## Cu4In2Al2S6TeSe in P1
HSE06 results
density: 4.544 g/cm³
mean distance to the nearest neighbour: 2.340 Å
lattice constant a: 6.753 Å
lattice constant b: 6.816 Å
lattice constant c: 7.863 Å
mean distance from Se to its 4 nearest neighbours: 2.487 Å

## Pt-Pd-Ni compound Pt3PdNi4 in P4mm, point defect Cu_Ni (site 2 of 4), Cu doping level: 25%
PBEsol results
density of states within about 0.4 eV of the Fermi level: 1.298 states/eV per atom
spin polarisation near the Fermi level: -38.76 %
net spin moment of the cell: 3.385 μB
largest spin moment on one atom: 0.826 μB

## Ti-Nb compound TiNb in I4/mmm, neutral point defect Nb_Ti (next to 6 Nb and 8 Ti), 32 atoms per supercell
r2SCAN+D3(BJ) results
density of states within about 0.4 eV of the Fermi level: 1.531 states/eV per atom

## Mo2Si3Ge (010) in Amm2, film thickness 9.1 Å
PBEsol results
density of states within about 0.2 eV of the Fermi level: 0.476 states/eV per atom

## hafnium nitride (Hf3N) in R-3c
PBEsol results
lowest optical phonon at the zone centre (negative if imaginary): 87.85 cm⁻¹

## Ti3VC2P2 in P3m1, neutral point defect P_C (next to 3 Ti and 3 V), 32-atom supercell, elemental reference states
PET-MAD-S 1.6 (machine-learned potential) results
formation energy: 0.55 eV

## MgSnAt4 in C2/m
LDA results
remark: doubtful
mean electron effective mass: 0.23 electron masses

## niobium tungsten sulfide (NbWS4) in R3m
HSE06+D3(BJ) results
density of states within about 0.4 eV of the Fermi level: 0.307 states/eV per atom

## hafnium tantalum carbide (HfTa3C4) in I4/mmm, point defect Nb_Ta (site 1 of 2), 1 of 12 replaced
LDA results
density of states within about 0.4 eV of the Fermi level: 0.295 states/eV per atom

## indium gallium selenide (In3GaSe4) in R3m
r2SCAN+D3(BJ) results
calculated widest gap near the Fermi level: 0.783 eV
calculated gap between filled and empty levels: 0.783 eV

## Ag-Ga-Al compound Ag3GaAl2 in Pmmn, neutral point defect Vac_Al, 24-atom supercell, elemental reference states
PET-OMat-S (machine-learned potential) results
formation energy: 0.47 eV

## Ta2Ru5Co in P4/mmm
r²SCAN results
lattice constant a: 3.848 Å
lattice constant c: 7.636 Å
density: 13.60 g/cm³
mean distance to the nearest neighbour: 2.687 Å
mean distance from Ta to its 12 nearest neighbours: 2.714 Å

## AgInSeSO8 in Cm
MACE-MPA-0 (machine-learned potential) results
volume: 15.5 Å³ per atom

## Te4O4SeS3 in Cm
MACE-MPA-0+D3(BJ) (machine-learned potential) results
bulk modulus: 32 GPa

## Ba-Ag-Sn compound Ba3Ag2Sn2 in C2/m, (010) surface plane, film thickness 9.9 Å
AM05 results
work function: 1.77 eV

## Nb2Mo6CN7 in P3m1
mBEEF results
remark: doubtful: it includes the strain energy of another functional's geometry
formation energy: -0.53 eV per atom

## In3Al2As4Sb in Imm2
r2SCAN+SOC results
hole mass (harmonic mean over directions): 0.107 m_e

## In3PAs2 (100) in I-4m2, film thickness 4.3 Å
PBEsol results
electron affinity: 3.66 eV

## Mg-Y-Ir-Al compound Mg3Y3Ir2Al in P31m, point defect Co_Ir, 1 of 6 replaced
HSE06 results
remark: doubtful: it includes the strain energy of another functional's geometry
substitution energy: 2.72 eV

## Nb6Mo in C2/m, (100) surface, 15.3 Å film
PET-OMAD-S (machine-learned potential) results
surface energy: 2.39 J/m²

## lead tin mercury sulfide (Pb2Sn2HgS5) in Cm, (010) surface plane, film thickness 8.3 Å
HISS+SOC results
calculated band gap: 1.91 eV

## palladium telluride (Pd2Te3) in R-3, neutral point defect N_i, 40-atom cell, Pd-rich growth conditions
OFR2 results
remark: doubtful: it includes the strain energy of another functional's geometry
formation energy: 2.35 eV

## Mg-Ti-Ni compound Mg3TiNi4 in P4/mmm, (110) surface plane, film thickness 6.3 Å
HISS results
remark: doubtful: it includes the strain energy of another functional's geometry
surface energy: 1.50 J/m²

## titanium platinum nickel germanide (Ti4Pt3NiGe4) in Amm2
WC results
calculated widest gap near the Fermi level: 0.761 eV
calculated gap between filled and empty levels: 0.761 eV